When O substituting for F in tetragonal MgF₂ is calculated with HSE06 hybrid DFT, the nearest-neighbour distance dNN of O (neighbour: Mg), charge +1 is 2.10 Å, the O dopant offset from the lattice site at q = +1 is 0.44 Å, the nearest-neighbour distance dNN of O (neighbour: Mg), charge -1 is 1.86 Å and the O dopant offset from the lattice site at q = -1 is 0.01 Å.